DFT results

α-cristobalite SiO2(101) surface with 4.9 single silanol groups per nm², surface O atom (bonded to Si, and to Si of the adsorbate; 0.1 Å above the adsorbate-free surface's top heavy atom) beside the adsorbed product of the step O-SiH2I* + H2O → O-SiH2(OH)* + HI (earlier: SiH2I2 binds at O-H and loses I as HI), coverage 0.61 per nm² by PBEsol ΔSCF on r²SCAN+rVV10 geometries (remark: its lab check passed, but had no case like this; the product may have lower forms) → core-level O 1s binding energy (from the vacuum level of the adsorbate-free surface, calibrated to one measured line) 537.97 eV, core-level O 1s binding-energy shift (relative to the substrate's own line) 0.03 eV
a-HfO2 functionalized with OH at 6.7 groups/nm², O atom (bonded to C, and to 2 Hf of the surface) of intact adsorbed butanal, coverage 0.84 per nm² by HSE06 ΔSCF on r²SCAN+rVV10 geometries (remark: its lab check passed, but had no case like this; one small patch, and a learned potential made the glass; a bond of the surface opens) → core-level O 1s binding energy (from the vacuum level of the adsorbate-free surface, calibrated to one measured line) 535.89 eV, core-level O 1s binding-energy shift (relative to the substrate's own line) 1.54 eV